| Crystal | Space group | System | Functional | Remark | Result |
|---|---|---|---|---|---|
| α-quartz SiO2 | - | fluorine-on-oxygen substitution complexed with a fluorine-on-oxygen substitution, charge -1, spin 1/2, about C1 symmetry, nucleus: F with 1 Si at 1.65 Å, part of the defect, 1.65 Å from the atom with the most spin | HSE06 hybrid DFT | this charge is never the stable one; in a test radical the isotropic part was over 25% off the all-electron value | isotropic ¹⁹F hyperfine coupling constant 5.60 MHz; ¹⁹F dipolar hyperfine coupling T (A∥ = A_iso + 2T) 39.6 MHz |
| gas-phase electron–C2H5Br collision process yielding the C2H5⁺ fragment ion, a neutral Br atom and 2 free electrons | - | parent molecule: bromoethane | B2GP-PLYP-D3(BJ)//ωB97X-D3(BJ) | this method's mean absolute error is over its lab check's limit | reaction threshold energy from thermochemistry at 0 K 10.97 eV |
| clean tungsten (110) surface | - | reaction Mo(MeCp)(CO)2(NO) → Mo(MeCp)(CO)(NO)* + CO* (Mo(MeCp)(CO)2(NO) = dicarbonyl(methylcyclopentadienyl)(nitrosyl)molybdenum), slab cell with a surface area of 1.13 nm² | rev-vdW-DF2//r2SCAN+rVV10 | r2SCAN+rVV10 missed its lab check on barriers | apparent activation energy relative to the separated reactants -5.79 eV |
| the gas-phase dissociative ionization e⁻ + NbF4 → NbF3 + F⁺ + 2 e⁻ | - | - | ωB97M-V//ωB97X-D3(BJ) | not checked against measurements; a ground state's spin is unsure | reaction threshold energy from thermochemistry at 0 K 23.12 eV |
| non-crystalline HfO2 with 6.7 surface OH groups per square nanometer | - | full inhibitor layer of 2,2,6,6-tetramethyl-3,5-heptanedione (enol) (bound by Hthd + OH* → C11H19O2* + H2O), 1.19 nm² supercell, coverage of 1.7 molecules/nm² | r2SCAN+rVV10 | one patch of a glass that a learned potential made | energy of the highest occupied electronic state of the slab with respect to the vacuum level -4.68 eV; vacuum-referenced conduction band minimum (CBM) of the slab -2.02 eV |
| tetragonal (P42/nmc) Hf0.5Zr0.5O2 with Ba on 6.25% of the cation sites and compensating vacancies on 3.12% of the O sites | - | stress-free, one quasi-random Hf15Zr15Ba2O62 cell | HSE06 on r2SCAN+rVV10 geometries | not checked against measurements; the tetragonal cell is distorted, and is tetragonal only on average | computed energy band gap (counting any defect levels) 5.53 eV |
| YNi2Al3 intermetallic | P6/mmm, no. 191 | geometry optimized at the r²SCAN level | r2SCAN with spin–orbit coupling + Boltzmann transport with a constant relaxation time | the same calculation in r2SCAN missed its lab check on Hall coefficients for a constant mean free path; the mean Hall coefficient's sign depends on the scattering that is assumed | ordinary R_H (B ∥ a, B → 0, 295 K) 3.38 ×10⁻¹⁰ m³/C; low-field ordinary Hall coefficient R_H at 295 K for B ∥ c -1.32 ×10⁻¹⁰ m³/C; direction-averaged ordinary low-field Hall coefficient R_H at 295 K (negative for electrons) 1.81 ×10⁻¹⁰ m³/C |
| Cl_i in a-In-Zn-O (In:Zn = 1:2) | - | charge -1, as a chloride ion, with Cl bonded to Zn at 2.25 Å, Zn at 2.53 Å, In at 2.59 Å | r2SCAN meta-GGA | a learned potential made the glass | highest defect-mode frequency in the harmonic, fixed-host approximation 304 cm^-1; net charge on that Cl (Bader partitioning) -0.67 e |
| polar orthorhombic Hf0.5Zr0.5O2 (S.G. 29, Pca21), 3.12% O site vacancies, uncompensated | - | unstressed, one Hf16Zr16O62 special quasi-random structure, single-domain, long axis labelled 1, positive 3 along the polarization relative to the fluorite parent phase | DFT (PBEsol) | not checked against measurements | d33 -3.9 pm/V; d31 -1.5 pm/V; d32 -2.2 pm/V; d15 -2.3 pm/V; d24 8.4 pm/V; substrate-clamped piezoelectric response d33,f along c -5.17 pm/V |
| non-crystalline Al2O3 with 7.2 surface OH groups per square nanometer | - | reaction O-H* + MoO2Cl2 → O-MoO2Cl* + HCl at a full inhibitor layer of CF3C2H4SH (bound by CF3C2H4SH + OH* → C3H4SF3* + H2O; 2.7 per nm²), slab cell with a surface area of 1.11 nm² | rev-vdW-DF2//r2SCAN+rVV10 | not checked against measurements; an unconfirmed saddle; one patch of a glass that a learned potential made; the slab has a lower form | apparent activation energy relative to the separated reactants 0.18 eV; ΔE‡ (from the adsorbed state) 1.36 eV |
| free pair of neutral krypton and tantalum atoms | - | energetically most favorable electronic state identified | scalar-relativistic r2SCAN | - | energy of the second-lowest electron configuration found relative to the lowest at r = 0.4 Å 0.30 eV; energy of the second-lowest electron configuration found relative to the lowest at r = 0.45 Å 0.96 eV; energy of the second-lowest electron configuration found relative to the lowest at r = 0.5 Å 0.03 eV; energy of the second-lowest electron configuration found relative to the lowest at r = 0.6 Å 0.57 eV; energy of the second-lowest electron configuration found relative to the lowest at r = 0.7 Å 0.56 eV; energy of the second-lowest electron configuration found relative to the lowest at r = 0.8 Å 0.71 eV |
| Os | P63/mmc, no. 194 | Ti substituting for Os at the I2 intrinsic stacking fault on (0001) | r2SCAN meta-GGA | not checked against measurements | segregation energy at the site closest to the fault plane (negative = bound) -0.313 eV |